At the DFT-HSE06 level, magnesium copper silver antimonide (Mg₂CuAgSb₂) (I4̄c2) (temperature: 300) shows a HSE06-BTE ratio of four-phonon to total scattering for heat-conducting modes at room temperature of 11.3 % and a phonon mean free path at which the normalized cumulative κ_L reaches 0.5 (BTE with HSE06, T = 300 K) of 16.2 nm. According to DFT-HSE06, Ge₃MnO₈ (Cmmm) (temperature: 300) has a HSE06-BTE ratio of four-phonon to total scattering for heat-conducting modes at room temperature of 2.4 % and a phonon mean free path at which the normalized cumulative κ_L reaches 0.5 (BTE with HSE06, T = 300 K) of 77.9 nm. At the DFT-HSE06 level, magnesium nickel oxide (Mg₃NiO₄) (Pm3̄m) (temperature: 300, grain: 20) shows a HSE06-BTE ratio of four-phonon to total scattering for heat-conducting modes at room temperature of 5.9 % and a phonon mean free path at which the normalized cumulative κ_L reaches 0.5 (BTE with HSE06, T = 300 K) of 204.0 nm. According to DFT-HSE06, MoO(SO4) (P4/n) (temperature: 300) has a HSE06-BTE ratio of four-phonon to total scattering for heat-conducting modes at room temperature of 16.9 % and a phonon mean free path at which the normalized cumulative κ_L reaches 0.5 (BTE with HSE06, T = 300 K) of 59.2 nm. At the DFT-HSE06 level, hafnium zirconium oxide (HfZr₂O₃) (P6̄2m) (temperature: 300) shows a HSE06-BTE ratio of four-phonon to total scattering for heat-conducting modes at room temperature of 2.0 % and a phonon mean free path at which the normalized cumulative κ_L reaches 0.5 (BTE with HSE06, T = 300 K) of 88.5 nm. At the DFT-HSE06 level, nickel(II) dichromate (NiCr₂O₇) (P2₁) (temperature: 300) shows a HSE06-BTE ratio of four-phonon to total scattering for heat-conducting modes at room temperature of 37.7 % and a phonon mean free path at which the normalized cumulative κ_L reaches 0.5 (BTE with HSE06, T = 300 K) of 12.9 nm. According to DFT-HSE06, PtVO4 (C2/m) (temperature: 300) has a HSE06-BTE ratio of four-phonon to total scattering for heat-conducting modes at room temperature of 3.3 % and a phonon mean free path at which the normalized cumulative κ_L reaches 0.5 (BTE with HSE06, T = 300 K) of 151.6 nm. At the DFT-HSE06 level, potassium vanadium oxide (KVO₂) (C2/m) (temperature: 300) shows a HSE06-BTE ratio of four-phonon to total scattering for heat-conducting modes at room temperature of 4.7 % and a phonon mean free path at which the normalized cumulative κ_L reaches 0.5 (BTE with HSE06, T = 300 K) of 11.5 nm. At the DFT-HSE06 level, Ni(ClO3)2 (P21/c) (temperature: 300) shows a HSE06-BTE ratio of four-phonon to total scattering for heat-conducting modes at room temperature of 29.3 % and a phonon mean free path at which the normalized cumulative κ_L reaches 0.5 (BTE with HSE06, T = 300 K) of 17.0 nm. At the DFT-HSE06 level, CrF₃O₃RbV (P2₁/m) (temperature: 300) shows a HSE06-BTE ratio of four-phonon to total scattering for heat-conducting modes at room temperature of 13.3 % and a phonon mean free path at which the normalized cumulative κ_L reaches 0.5 (BTE with HSE06, T = 300 K) of 1.4 nm. According to DFT-HSE06, calcium cobalt oxide (CaCo₅O₁₀) (C2/c) (temperature: 300) has a HSE06-BTE ratio of four-phonon to total scattering for heat-conducting modes at room temperature of 3.8 % and a phonon mean free path at which the normalized cumulative κ_L reaches 0.5 (BTE with HSE06, T = 300 K) of 37.6 nm. At the DFT-HSE06 level, Ni2(AsO4)F (Cc) (temperature: 300) shows a HSE06-BTE ratio of four-phonon to total scattering for heat-conducting modes at room temperature of 5.1 % and a phonon mean free path at which the normalized cumulative κ_L reaches 0.5 (BTE with HSE06, T = 300 K) of 44.6 nm. At the DFT-HSE06 level, barium monoferrite (BaFe₂O₄) (P2₁) (temperature: 300) shows a HSE06-BTE ratio of four-phonon to total scattering for heat-conducting modes at room temperature of 16.6 % and a phonon mean free path at which the normalized cumulative κ_L reaches 0.5 (BTE with HSE06, T = 300 K) of 21.4 nm. At the DFT-HSE06 level, calcium cobalt nitride (CaCoN) (P4₂/mmc) (temperature: 300) shows a HSE06-BTE ratio of four-phonon to total scattering for heat-conducting modes at room temperature of 8.3 % and a phonon mean free path at which the normalized cumulative κ_L reaches 0.5 (BTE with HSE06, T = 300 K) of 20.7 nm. At the DFT-HSE06 level, gadolinium cobalt iridium boride (Gd₂CoIrB₄) (P2₁/m) (temperature: 300) shows a HSE06-BTE ratio of four-phonon to total scattering for heat-conducting modes at room temperature of 2.6 % and a phonon mean free path at which the normalized cumulative κ_L reaches 0.5 (BTE with HSE06, T = 300 K) of 111.0 nm.